Within RPBE, Sr2Ag5Zn5 (P6mm) (remark: doubtful) is found to have a density of states within about 0.4 eV of the Fermi level of 0.483 states/eV per atom.
TaMoSn2S8 (Pmm2, no. 25) was studied in r2SCAN+D3(BJ), where its density of states within about 0.4 eV of the Fermi level equals 0.324 states/eV per atom.
Pb2HfNbO6 (P4/mmm, no. 123) (P4/mmm chemical order, 33% hetero-pairs) was studied in DFT (PBEsol), where its density of states within about 0.4 eV of the Fermi level equals 0.337 states/eV per atom and its energy relative to the Fm-3m order equals -0.857 meV/atom.
AgCu2Sb (P3m1, no. 156) was studied in DFT (LDA), where its density of states within about 0.4 eV of the Fermi level equals 0.362 states/eV per atom.
MnFe2Pd3Ni6 (Pm, no. 6) (under uniaxial strain of +0.75% in the [001] direction) was studied in DFT (PBEsol), where its density of states within about 0.4 eV of the Fermi level equals 0.780 states/eV per atom, its spin polarisation near the Fermi level equals -40.92 %, its largest spin moment on one atom equals 3.444 μB, its energy relative to the unstrained cell equals 0.428 meV/atom and its uniaxial stress, positive in tension equals 1.534 GPa.
Within DFT (PBE), La5Sn3 (P6_3/mcm, no. 193) (+3% (10-10) biaxial strain) is found to have a density of states within about 0.4 eV of the Fermi level of 1.104 states/eV per atom.
RuO2 (Pa-3) was studied in DFT (r2SCAN), where its density of states within about 0.4 eV of the Fermi level equals 0.463 states/eV per atom.
Within DFT (PBE), CsOs2O6 (Fd-3m) (-3% biaxial strain in the (001) plane) is found to have a density of states within about 0.4 eV of the Fermi level of 0.601 states/eV per atom, an energy relative to the unstrained cell of 22.84 meV/atom and a mean in-plane stress, positive in tension of -8.490 GPa.